Simulation summary

- the aqueous equilibrium [FeF3(H2O)2]⁻ + F⁻ ⇌ [FeF4]²⁻ + 2 H2O: PBE0-D3(BJ)/SMD//B3LYP-D4 with no outer waters (remark: the same calculation in ωB97M-V/SMD missed its lab check; the method's mean absolute error on like measurements is 8.8 log units) log stability constant (log₁₀ K) at 25 °C 9.7
- WSi2 (No. 139), Ta solute, element-rich limits at μi = μi(pure element) or where a vacancy formation energy reaches zero, other compounds neglected: optB86b-vdW on r²SCAN geometries (remark: the same calculation in r2SCAN missed its lab check; may not be converged with the cell's size; this route is in doubt) Q (V_W mechanism, equilibrium, W-rich, from the most stable site) 9.60 eV, Q (V_W mechanism, equilibrium, Si-rich, from the most stable site) 8.68 eV
- transformation of surface-bound Ta(NH2)Br into surface-bound Ta(HBr)(NH) on the nitrogen-terminated (10-11) face of epsilon-TaN: harmonic transition-state theory on rev-vdW-DF2 (remark: this method missed its lab check on barriers; only an estimate, as no saddle converged) log10 kf(200 °C) in s⁻¹ -12.9, log10 kf(300 °C) in s⁻¹ -8.1, log10 kf(400 °C) in s⁻¹ -4.8, common logarithm of the rate constant of the back reaction in s⁻¹ at 300 °C 8.7
- gas-phase proton-transfer reaction Zn(C2H5)2 + N2H4 → Zn(NH2NH)(C2H5) + C2H6: ωB97M-V//ωB97X-D3(BJ) (remark: this method missed its lab check on activation energies) enthalpy of the singlet transition state relative to the separated reactants at 298 K 96.0 kJ/mol
- gas-phase ion-pair formation e⁻ + SnH(vinyl) → Sn(vinyl)⁺ + H⁻ + e⁻: PBE0-D3(BJ)//ωB97X-D3(BJ) (remark: not checked against measurements) reaction threshold energy from thermochemistry at 0 K 8.67 eV
- insertion channel of the gas-phase SiH2 + TiBr4 reaction leading to Ti(SiH2Br)Br3: PW6B95-D3(BJ)//ωB97X-D3(BJ) (remark: the same calculation in ωB97M-V missed its lab check on transition metals' reaction enthalpies) reaction enthalpy ΔHr (298 K) -165.1 kJ/mol
- bond scission of adsorbed BH3 that gives BH2* and H* on rhodium (111): RPBE//rev-vdW-DF2 activation barrier relative to the adsorbed reactant 0.03 eV, energy of the activated complex relative to the reactant in the gas phase -2.00 eV
- H-terminated Si(100)-(2×1), one H per dimer atom, etch step (*Si)2(*SiH)SiF + HF(g) + HF(g) → (*Si)2SiF2 + *SiH2 + HF(g) (HF breaking the Si-Si dimer bond, with a second HF as the proton's relay), lateral cell area of 1.18 nm²: rev-vdW-DF2//r²SCAN+rVV10 (remark: not checked against measurements; other bonds change too; the product probably lies well above its usual form) ΔE (separated reactants → separated products) 0.38 eV
- the first transition state in the aqueous cleavage of the Ge-Si bond of Ge(OSiH3)3-SiH3 (a cluster model of SiGe under its native oxide) by HF2⁻, 3 further explicit waters, etchant at 1 mol/L, associative path; at this point: Ge-F forms and 2 H transfers: B3LYP-D4/C-PCM distance between the central Ge and the leaving Si 2.378 Å, imaginary frequency (absolute value) 151 cm^-1, Ge-F distance (forming bond) 2.656 Å, entering group–reaction centre–leaving group angle 68 °
- gaseous AlCl2(hfac), name: dichloro(hexafluoroacetylacetonato)aluminium: binary-encounter-Bethe (BEB) theory on Hartree-Fock orbitals with an ωB97M-V threshold (remark: not checked against measurements) 12 eV total electron ionisation (EI) cross-section 0.100 Å², 15 eV total electron ionisation (EI) cross-section 1.32 Å², 20 eV total electron ionisation (EI) cross-section 4.42 Å², 30 eV total electron ionisation (EI) cross-section 11.0 Å², 50 eV total electron ionisation (EI) cross-section 18.3 Å², 70 eV total electron ionisation (EI) cross-section 21.0 Å²
- amorphous In-Ga-Zn oxide (In:Ga:Zn = 1:1:2), Zn atom (neighbours O at 1.86, 1.88 and 2.00 Å; nearest metal Zn at 3.00 Å; 1.99 Å from the defect) at an O vacancy (charge +1; the missing O was bonded to 2 In and 2 Zn; nearest metals Zn at 2.0 Å, In at 2.1 Å, In at 2.3 Å, Zn at 2.5 Å and In at 3.2 Å): HSE06 on r²SCAN geometries (remark: not checked against measurements; a learned potential made the glass; the isotropic part lacks core polarization; this form is never the stable one in HSE06) a_iso(⁶⁷Zn) 41.4 MHz, ⁶⁷Zn HFC tensor principal value of least magnitude 35.6 MHz, intermediate-magnitude ⁶⁷Zn A-tensor principal component 38.2 MHz, largest-magnitude principal value of the ⁶⁷Zn hyperfine tensor 50.3 MHz
- peroxide-type STH defect (q = +2) in a-InGaZnO (In/Ga/Zn = 3/2/1), on atoms within a few Å of an O site at the top of the valence band, originally bonded to Ga at 2.01 Å, In at 2.12 Å, In at 2.12 Å, Zn at 2.15 Å: HSE06 (remark: a learned potential made the glass; not checked against measurements, and a related check on crystals missed; one site in one model) (0/2+) charge transition level below the CBM 1.71 eV, (0/2+) charge transition level above the VBM 0.69 eV
- MgO, bismuth atom occupying a magnesium lattice site, charge state +1, free-carrier scattering neglected, defect concentration 1 × 10²⁰ cm⁻³: PBEsol (partly with r²SCAN force constants) + T-matrix and Boltzmann transport (remark: the same calculation in r2SCAN missed its lab check on dopants that give free carriers; the defect's scattering is probably a little low) mode-averaged phonon-defect scattering rate at 2 THz with only the interatomic force constants (IFCs) perturbed 0.25 ns⁻¹, mode-averaged phonon-defect scattering rate at 3 THz with only the interatomic force constants (IFCs) perturbed 1.7 ns⁻¹, mode-averaged phonon-defect scattering rate at 4 THz with only the interatomic force constants (IFCs) perturbed 7.3 ns⁻¹, mode-averaged phonon-defect scattering rate at 6 THz with only the interatomic force constants (IFCs) perturbed 92 ns⁻¹, mode-averaged phonon-defect scattering rate at 8 THz with only the interatomic force constants (IFCs) perturbed 160 ns⁻¹, mode-averaged phonon-defect scattering rate at 12 THz with only the interatomic force constants (IFCs) perturbed 230 ns⁻¹
- gas-phase electron-impact dissociative ionization CoH(CO)2 + e⁻ → CO⁺ + CoH(CO) + 2e⁻: B2GP-PLYP-D3(BJ)//ωB97X-D3(BJ) (remark: not checked against measurements) reaction threshold energy from thermochemistry at 0 K 14.90 eV
- Ru/o-Hf0.5Zr0.5O2/Ru stack in short circuit ((111)-oriented Pca2_1 film, (0001)-oriented metal), 6 cation monolayers, chemically ordered, hcp Ru epitaxially strained to the film, sharp interfaces, monodomain, P referenced to Fm-3m fluorite, 1/2 ML H added at the top interface (1 ML = one per outermost cation), P pointing down: r²SCAN+rVV10 (remark: not checked against measurements; includes any change in the interface's reconstruction) energy change from the stoichiometric interface (relative to H2 at 0 K, uncorrected) -0.31 eV per H added
- an extra Mo atom in amorphous Ta2O5, charge +4, Fermi level at mid-gap, mean over cells' lowest sites: HSE06 on r²SCAN geometries (remark: not checked against measurements; a learned potential made the glass) solution energy relative to a free Mo atom -7.75 eV
- isolated slab with 6 metal-atom layers built from bulk P21/c ZrO2 in the (010) orientation, NH3 adsorbed on both faces, 2 per 27 Å² on each: r²SCAN on r²SCAN+rVV10 geometries (remark: not checked against measurements; sensitive to the arrangement of H) absolute difference in E_vac between the top and bottom surfaces 0.01 eV
- SiH3 adsorbed on hydroxylated α-Al2O3(0001), with 15.3 bridging OH per nm², coverage 0.73 per nm², intact: r²SCAN+rVV10 surface preparation energy (distortion to the adsorption geometry) 0.01 eV, deformation energy of the adsorbate 0.00 eV, adsorbate-slab interaction energy, excluding deformation energies -0.31 eV, non-local van der Waals contribution to the adsorption energy -0.15 eV, zero-point energy change upon adsorption (ΔZPE) 0.05 eV, highest harmonic wavenumber of the adsorbate 2229 cm^-1
- clean TiN(100), reaction RuO4 → RuO3* + O* at a full inhibitor layer of ethanethiol (bound by EtSH → C2H5S* + ½ H2; 5.0 per nm²), less one molecule per cell,, cell footprint 1.78 nm², gas pressure set to 10 Pa: transition-state theory on r²SCAN+rVV10 (remark: not checked against measurements; its electronic state is in doubt; other bonds change too; the inhibitors move aside, over an unknown barrier; with estimated vibrations) kB T² d ln k/dT for the reaction from the adsorbed state at 250 °C 1.18 eV, log10 of the prefactor of the reaction from the adsorbed state in s⁻¹ at 250 °C 13.2, log10 k_fwd (k_fwd in s⁻¹, adsorbed reactant) at 250 °C 1.8, log kb (base 10, backward reaction, s⁻¹) at 250 °C 9.9, log10 of the forward rate per site in s⁻¹ at 250 °C, ignoring the reverse reaction 1.8
- Ru(0001)-(2×2) with 0.25 ML of O in hcp sites, surface O atom (bonded to Ru, and to 2 Si of the adsorbate; 1.1 Å above the adsorbate-free surface's top heavy atom) beside reacted Si2H6 (split into 2 × SiH2 (on O and Ru) and 2 × H (on Ru)), at a coverage of 0.99/nm²: r²SCAN ΔSCF on r²SCAN+rVV10 geometries (remark: its lab check passed, but had no case like this; other products may be lower) Fermi-referenced O 1s XPS binding energy calibrated to a single measured peak 531.13 eV
- •Ga≡N3 defect near the Al2SiO5/GaN(0001) interface, 0.9 Å into the GaN from interface 1, the Ga face, (0001), of GaN against Al2SiO5, total charge 0, reaction: Ga• + H2 → Ga-H + H: HISS + transition-state theory with a kT/h prefactor (remark: one path at one site in one model; the released atom ends up bonded, not free; not checked against measurements) log10 of the forward rate constant (s⁻¹) from the ZPE-corrected barrier at 125 °C 7.2, log10 of the forward rate constant (s⁻¹) from the ZPE-corrected barrier at 400 °C 9.8
- BAs (F-43m), in shear on (111) along [11-2], other stresses relaxed: r²SCAN (remark: on a k-mesh that may miss the band edges) calculated band-gap energy under 17.5% shear deformation 0.00 eV, calculated band-gap energy under 21% shear deformation 0.00 eV, calculated band-gap energy under 24.5% shear deformation 0.00 eV, calculated band-gap energy under 28% shear deformation 0.00 eV, calculated band-gap energy under 31.5% shear deformation 0.00 eV, calculated band-gap energy under 35% shear deformation 0.00 eV
- clean (-111) facet of m-HfO2, top Hf atom (originally bonded to 6 O) carrying 3 OiPr (the surface has 3 H on its O atoms), lateral cell area of 1.31 nm²: r²SCAN+rVV10 (remark: a state may be metastable; crowded by its periodic images) atomic charge of Hf from Bader analysis 2.75 e, total ligand charge by Bader partitioning -2.04 e, outward atomic displacement of Hf 0.54 Å, smallest bond length linking the hafnium atom to the surface 2.17 Å, CN of Hf to the surface (remaining bonds, excluding ligands) 5
- pristine Cu(111) against a methylated amorphous SiO2 model of SiOCH bearing 2.8 Si-CH3 and 1.4 OH groups per nm², initial uptake of bis(ethylcyclopentadienyl)ruthenium after the inhibitor pyrrole (100 Pa; a full layer wherever it stays), under 10 Pa of precursor: transition-state theory on optB88-vdW//r²SCAN+rVV10 (no better than guessing on published processes) (remark: r2SCAN+rVV10 missed its lab check on sticking probabilities; first steps on ideal surfaces, not a film's selectivity; one patch of a glass that a learned potential made; the limits are for a further step that takes 1 s or no time; the slab may have a lower form; this approach missed its lab check on selectivity; uptake on Cu(111) is rough; uptake on SiOCH may be too high) lower bound on the uptake rate on Cu(111) relative to that on SiOCH at 150 °C, as log10 9.4, lower bound on the uptake rate on Cu(111) relative to that on SiOCH at 250 °C, as log10 9.8, lower bound on the uptake rate on Cu(111) relative to that on SiOCH at 350 °C, as log10 7.6, upper end of the range of log10(rate on Cu(111) / rate on SiOCH) for uptake at 150 °C 18.1, upper end of the range of log10(rate on Cu(111) / rate on SiOCH) for uptake at 250 °C 13.2, upper end of the range of log10(rate on Cu(111) / rate on SiOCH) for uptake at 350 °C 10.4